First-principles data

crystal; symmetry; theory; lowest ω_opt(Γ) (< 0 if imaginary) [cm⁻¹]
Co2Ni2SiGe; P3m1; PET-OMat-S (machine-learned potential); 107.7
AlPbSiH; P3m1; rVV10; -53.28